Simulation summary

* hexagonal HfReS₂Se₂ [P-6m2], (0001) plane strained biaxially by +3.6%, remaining dimensions unchanged: rev-vdW-DF2 DOS within ~0.2 eV of E_F 0.385 states/eV per atom, strain energy per atom 35.42 meV atom⁻¹, mean in-plane normal stress in the tension-positive convention 7.128 GPa
* rock-salt GaAs [Fm-3m]: PBE DOS within ~0.2 eV of E_F 0.546 states/eV per atom, average electron speed at the Fermi level 9.558 10⁵ m/s
* hexagonal TaGeC₂ [P6₃mc]: LDA (remark: doubtful) DOS within ~0.2 eV of E_F 0.344 states/eV per atom
* orthorhombic TiSi [Cmmm], pressurized to 7.5 GPa: LDA DOS within ~0.2 eV of E_F 0.481 states/eV per atom